According to r2SCAN+rVV10//rev-vdW-DF2, the bond scission of adsorbed HCOOH that gives HCOO* and H* on rhodium (211) (remark: the same calculation in rev-vdW-DF2 missed its lab check; the slab's lower magnetic state isn't used) has an activation barrier from the adsorbed reactant of 0.32 eV and an energy of the transition state relative to the gas-phase reactant of -0.87 eV.

According to HSE06 on r2SCAN geometries, a Ga atom (bonded to 4 O; to 5 O without the defect; 2.24 Å from the defect) at an O vacancy (charge 0; the missing O was bonded to 4 Ga; nearest metals Ga at 1.4 Å, Ga at 2.0 Å, Ga at 2.1 Å, Ga at 2.2 Å and Ga at 3.4 Å) in amorphous Ga₂O₃ (remark: such values missed their lab check; a learned potential made the glass) has a quadrupole coupling C_Q of ⁷¹Ga of -18.0 MHz.

According to ωB97M-V//ωB97X-D3(BJ), the electron-induced heterolytic cleavage RhOF → RhO⁺ + F⁻ in the gas phase (remark: not checked against measurements) has a thermochemical threshold energy at 0 K of 9.38 eV.

At the ωB97M-V//ωB97X-D3(BJ) level, the reaction VOCl₃(g) → VCl₃(g) + O(g) (remark: not checked against measurements; unsure, as CCSD(T) disagrees) shows a bond dissociation energy at 0 K of 5.06 eV.

According to DD-PBE0 on HSE06 geometries, a nitrogen atom occupying an oxygen lattice site in α-quartz GeO₂ (charge +1, spin 1, about C1 symmetry, nucleus: Ge with 3 O at 1.71 to 1.73 Å and 1 N at 1.93 Å, 1.93 Å from the atom with the most spin) (remark: a lower, rearranged state exists) has a quadrupole coupling eQVzz/h of ⁷³Ge of -60.4 MHz and a net spin on the atom (in its Voronoi cell) of -0.005 electrons.

At the DFT (r2SCAN) level, a tantalum atom occupying a silicon lattice site in zinc-blende SiGe (chemically ordered alloy, defect charge +1) (remark: such values missed their lab check; one k-point can split like atoms by about 0.3 eV; the frozen core may make Si's shifts 10 to 20% too large) shows an initial-state Si 2p binding-energy shift from the perfect crystal (one atom 3.1 Å from the defect's centre) of 0.32 eV, an initial-state Si 2p binding-energy shift from the perfect crystal (mean over 2 atoms 3.2 Å from the defect's centre) of 0.53 eV, an initial-state Si 2p binding-energy shift from the perfect crystal (one atom 3.9 Å from the defect's centre) of 0.06 eV, an initial-state Si 2p binding-energy shift from the perfect crystal (one atom 4.0 Å from the defect's centre, the lower in value of 2 sorts there) of 0.06 eV, an initial-state Si 2p binding-energy shift from the perfect crystal (mean over 2 atoms 4.0 Å from the defect's centre, the higher in value of 2 sorts there) of 0.13 eV and an initial-state Si 2p binding-energy shift from the perfect crystal (one atom 4.6 Å from the defect's centre) of 0.32 eV.

At the DFT (r2SCAN) level, a Zn atom (bonded to 4 O at 1.94 to 2.04 Å) in a-In-Zn-O (cation ratio In:Zn = 1:5) (defect-free quenched configuration #2) (remark: such values missed their lab check; a learned potential made the glass) shows a quadrupole coupling C_Q of ⁶⁷Zn of -17.2 MHz and a field-gradient asymmetry η of 0.89.

According to ωB97M-V/SMD//B3LYP-D4 with no outer waters, [Cu(C₅H₇O₂)(H₂O)](aq) (distorted T-shaped, singlet, ligand bound by 2 carbonyl O; ligand, in any protonation state: acetylacetonate) has a lowest Wiberg bond order from Cu to the ligand's carbonyl O of 0.10, a highest Wiberg bond order from Cu to the ligand's carbonyl O of 0.20 and a Wiberg bond order from Cu to water of 0.16.

According to ωB97M-V/C-PCM//B3LYP-D4, the reaction of H₂O with Si(OH)₃(OSiF₃) in water to give SiF₃(OH) and Si(OH)₄ (non-ionized species at 1 mol·L⁻¹ in pure water, solvent not modeled explicitly) (remark: checked against only a few measurements) has a Gibbs energy of reaction at 25 °C of 0.6 kJ/mol.

According to DD-RSH-CAM, a gallium atom occupying a tin lattice site in rutile SnO₂ (remark: the carriers may be the host's own; a charge may not be stable; the host's gap may be too wide; this method missed its lab check) has a transition level above valence band (+1/0) of 1.28 eV and a transition level below conduction band (+1/0) of 2.86 eV.

At the harmonic transition-state theory on r2SCAN+rVV10//rev-vdW-DF2 level, MoOCl₄(a) → MoCl₄(a) + O(a) on the Mo(110) surface with a preadsorbed chlorine density of 5.3 atoms/nm² (slab cell with a surface area of 1.12 nm²) (remark: the same calculation in rev-vdW-DF2 missed its lab check on clean surfaces' barriers; the saddle has no imaginary mode on a rigid slab; the layer rearranges into a higher form than its reference, and a lower one may exist; the barrier may be too low, as DFT didn't follow the whole path) shows a log10 of the reaction probability per collision from the gas (300 °C, if the layer doesn't block it) of 0.0.

At the HSEsol level, a zinc atom occupying a silicon lattice site in quartz (SiO₂) [P3₂21] (ground-state configuration in each charge state) (remark: not checked against measurements) shows a transition level above valence band (-1/-2) of 3.22 eV, a pressure coefficient of the transition level's height above the valence band (-1/-2) of -2 meV/GPa and a pressure coefficient of the transition level's depth below the conduction band (-1/-2) of 106 meV/GPa.

According to ωB97M-V/SMD//B3LYP-D4 with 12 explicit outer waters, the aqueous complexation reaction [InF₂(H₂O)₄]⁺ + F⁻ = [InF₃(H₂O)₃]⁰ + H₂O (remark: this method missed its lab check; the method's mean absolute error on like measurements is 1.8 log units) has a log10 of the binding constant at 25 °C of 2.7 and a standard Gibbs energy of reaction at 25 °C of -15.3 kJ/mol.

At the PBEsol (partly with r2SCAN force constants) + T-matrix and Boltzmann transport level, a tungsten atom occupying a silicon lattice site in 4H-SiC [P6₃mc] (4H, Si(k) site, q = +2, defect concentration 1×10²⁰ cm⁻³, free-carrier scattering neglected) (remark: the same calculation in r2SCAN missed its lab check on dopants that give free carriers; the defect's scattering is probably a little low; from a small supercell, whose images affect the defect strongly) shows a lattice thermal conductivity at 300 K (perpendicular to c) of 123 W/(m K) and a lattice thermal conductivity at 300 K (along c) of 109 W/(m K).

According to B3LYP-D4/C-PCM with no outer waters, Al(NH₂OH)(OH)(H₂O)₄²⁺ (aq) (octahedral, singlet, ligand bound by 1 O on N, protonated at amine N; ligand, in any protonation state: hydroxylamine) has a highest harmonic wavenumber of 3857 cm-1.

At the DFT (LDA) level, polar orthorhombic (Pca21) HfO2 with Gd on 3.12% of the cation sites and F on 1.56% of the anion sites (stress-free, one quasi-random Hf31GdO63F cell, single domain, axis 1 the long one and 3 along the polarization as counted from fluorite) (remark: not checked against measurements) shows a piezoelectric constant e33 of -1.46 C/m², a piezoelectric constant e31 of -1.25 C/m², a piezoelectric constant e32 of -1.35 C/m², a piezoelectric constant e15 of -0.16 C/m² and a piezoelectric constant e24 of 0.71 C/m².